First-principles data

1. Si(110) surface with all other sites capped by H, band of the symmetric Ge-H stretch of GeH3 bonded to Ge (mixed with the symmetric Ge-H stretch of GeH3 bonded to Si; one mode per cell) at the reacting site after the step Ge2H6(g) → GeH3* + GeH3* (at two bonded surface atoms (bare Si and bare Ge)), lateral cell size 1.3 nm²: rev-vdW-DF2 (remark: the product may have lower forms) mean length of the stretching bonds 1.544 Å
2. hydroxylated α-cristobalite SiO2(101) (single silanols, 4.9 OH/nm²), band of the O-H stretch of weakly hydrogen-bonded OH bonded to Si (the higher in wavenumber of 2 such; 2 modes per cell) at the reacting site before the step O-SiMe3* + WF6 → O-WF5* + SiMe3F (earlier: SiMe3(NMe2) binds at O-H and loses NMe2 as HNMe2), lateral cell size 1.6 nm²: rev-vdW-DF2 mean length of the stretching bonds 0.977 Å
3. bare GaN(10-10), band of the symmetric N-C stretch of CH3 bonded to N (mixed with the rock of CH3 bonded to N; one mode per cell) at the reacting site after the step SiMe3(NMe2) → SiMe3* + NMe2*, 1.0 nm² cell: rev-vdW-DF2 (remark: the product may have lower forms) mean length of the stretching bonds 1.451 Å
4. bare Ge(100), with buckled dimers (p(2×2)), band of the antisymmetric N-C stretch of CH3 bonded to N (mixed with the rock of CH3 bonded to N; the lower in wavenumber of 2 such; one mode per cell) at the reacting site after the step Hf(NMe2)4 → Hf(NMe2)3* + NMe2*, 1.3 nm² cell: rev-vdW-DF2 (remark: the product may have lower forms) mean length of the stretching bonds 1.477 Å
5. amorphous InGaZnO4 with 6.9 OH/nm², band of the O-H stretch of weakly hydrogen-bonded OH bonded to two Zn (one mode per cell) at the reacting site after the step O-AlCl2* + H2O → O-AlCl(OH)* + HCl (earlier: AlCl3 monomer binds at O-H and loses Cl as HCl), lateral cell size 1.2 nm²: r²SCAN+rVV10 (remark: one small patch, and a learned potential made the glass; the product may have lower forms) mean length of the stretching bonds 0.966 Å, hydrogen-bond length from H to O 2.30 Å
6. AlN(10-10) slab with a single H adsorbed on every top-layer N and a single NH2 on every top-layer Al, band of the antisymmetric Al-N stretch of NH bonded to three Al (one mode per cell) at the reacting site after the step N-H* + HfCl4 → N-HfCl3* + HCl, lateral cell size 0.9 nm²: PBEsol (remark: the product may have lower forms) mean length of the stretching bonds 1.883 Å
7. clean (0001) surface of ruthenium, band of the symmetric C-H stretch of CH2 bonded to C and three Ru (one mode per cell) at the reacting site after the step ZnEt2 → ZnEt* + Et*, lateral cell size 1.0 nm²: rev-vdW-DF2 (remark: the product may have lower forms) mean length of the stretching bonds 1.164 Å
8. hydroxylated α-Al2O3(0001), with 15.3 bridging OH per nm², band of the Al-O stretch of O bonded to two Al and Ru (mixed with the bend of CH bonded to two C and Ru; one mode per cell) at the reacting site after the step O-H* + Ru(EtCp)2 → O-Ru(EtCp)* + EtCpH, 1.4 nm² cell: rev-vdW-DF2 (remark: the product may have lower forms) mean length of the stretching bonds 1.784 Å
9. clean (0001) surface of cobalt, band of the Mo-Cl stretch of Cl bonded to two Co and Mo (one mode per cell) at the reacting site after the step MoCl5 → MoCl4* + Cl*, lateral cell size 0.8 nm²: PBEsol (remark: the product may have lower forms) mean length of the stretching bonds 2.389 Å
10. (0001)-oriented β-Si3N4 with 6.0 NH2 and 6.0 NH surface species per nm², band of the Si-N stretch of NH2 bonded to Hf and Si (mixed with the motion of the slab's own bonds; 5 modes per cell) at the reacting site before the step N-HfCl3* + N2H4 → N-HfCl2(NHNH2)* + HCl (earlier: HfCl4 binds at N-H and loses Cl as HCl), lateral cell size 1.5 nm²: r²SCAN+rVV10 mean length of the stretching bonds 1.758 Å, Cartesian force constant between the bond's two atoms (along the bond) 16.4 eV/Å², share of the named motion in the band 53 %
11. uncovered hexagonal La2O3(0001), band of the symmetric Mo-O stretch of O bonded to La and Mo (one mode per cell) at the reacting site after the step MoO2Cl2 → MoO2Cl* + Cl*, lateral cell size 1.2 nm²: PBEsol (remark: the product may have lower forms) mean length of the stretching bonds 1.769 Å
12. hydroxylated monoclinic HfO2(-111), with 2.3 terminal OH and 2.3 bridging OH per nm², band of the O-H stretch of OH bonded to Hf (one mode per cell) at the reacting site before the step O-H* + Si(nPr)Cl3 → O-Si(nPr)Cl2* + HCl, 1.3 nm² cell: rev-vdW-DF2 mean length of the stretching bonds 0.972 Å
13. clean (110) surface of molybdenum, band of the antisymmetric C-H stretch of CH3 bonded to O (2 modes per cell) at the reacting site before the step OMe* → O* + CH3* (earlier: OMe is adsorbed alone), lateral cell size 1.1 nm²: PBEsol mean length of the stretching bonds 1.103 Å
14. clean (111) surface of iridium, band of the symmetric N-C stretch of CH3 bonded to N (4 modes per cell) at the reacting site after the step Ti(NMe2)4 → Ti(NMe2)3* + NMe2*, lateral cell size 1.0 nm²: rev-vdW-DF2 (remark: the product may have lower forms) mean length of the stretching bonds 1.467 Å
15. bare Rh(111), band of the O-C stretch of CH3 bonded to O (one mode per cell) at the reacting site before the step OMe* → O* + CH3* (earlier: OMe is adsorbed alone), 1.0 nm² cell: rev-vdW-DF2 mean length of the stretching bonds 1.435 Å
16. clean Si0.25Ge0.75(001)-2×1, band of the symmetric C-H stretch of CH3 bonded to Si (one mode per cell) at the reacting site after the step SiH3CH3(g) → SiH2CH3* + H* (at the two atoms of one dimer (bare Si and bare Si)), lateral cell size 2.5 nm²: rev-vdW-DF2 (remark: the product may have lower forms) mean length of the stretching bonds 1.102 Å
17. (2×1)-reconstructed Si0.5Ge0.5(100) surface with each dimer atom capped by a single H, band of the symmetric N-C stretch of CH3 bonded to N (3 modes per cell) at the reacting site after the step Si-H* + Hf(NMe2)4 → Si-Hf(NMe2)3* + HNMe2, lateral cell size 1.2 nm²: rev-vdW-DF2 (remark: one random arrangement of the alloy; the product may have lower forms) mean length of the stretching bonds 1.454 Å
18. hydroxylated monoclinic ZrO2(001) (bridging OH density 7.5 nm⁻²), band of the antisymmetric Zr-O stretch of OH bonded to two Zr (2 modes per cell) at the reacting site after the step O-H* + HfCl4 → O-HfCl3* + HCl, lateral cell size 1.1 nm²: PBEsol (remark: the product may have lower forms) mean length of the stretching bonds 2.104 Å
19. clean TiN(100), band of the antisymmetric C-H stretch of CH3 bonded to Si (4 modes per cell) at the reacting site after the step SiMe3Cl → SiMe3* + Cl*, lateral cell size 1.2 nm²: PBEsol (remark: the product may have lower forms) mean length of the stretching bonds 1.105 Å
20. zinc-blende ZnS(110) slab bearing two intact H2S, one SH and one H for every three surface Zn atoms, band of the Mo-O stretch of O bonded to Mo (the lower in wavenumber of 2 such; one mode per cell) at the reacting site after the step S-H* + MoO2Cl2 → S-MoO2Cl* + HCl, lateral cell size 1.2 nm²: rev-vdW-DF2 (remark: the product may have lower forms) mean length of the stretching bonds 1.722 Å
21. bare beta-Ga2O3 (010), band of the C-H stretch of CH3 bonded to Si (mixed with the antisymmetric C-H stretch of CH3 bonded to N; one mode per cell) at the reacting site after the step SiMe3(NMe2) → SiMe3* + NMe2*, lateral cell size 1.4 nm²: PBEsol (remark: the product may have lower forms) mean length of the stretching bonds 1.107 Å